Computed values

| Formula | Case | Functional | Remark | ΔE$_{seg}$ for the preferred segregation site, vs an interstitial site in bulk TiSi$_2$ (<0 = bound) [eV] |
|---|---|---|---|---|
| interstitial O at the (011) twin boundary in C54 TiSi$_2$ | boundary solute density of one atom per 1.13 nm², a, b and c assigned from shortest to longest axis | RPBE | not checked against measurements | -0.72 |
| interstitial C at the coincidence interface of C54 TiSi2(001) with bcc Ta(110) | one impurity atom per 1.18 nm², supercell of 6:15 surface unit cells, 10.7° in-plane rotation, 1.6% and 0.2% strain applied to tantalum, indexed with a < b < c | r2SCAN | not checked against measurements; an idealized interface, with no sites tried inside the Ta | -3.20 |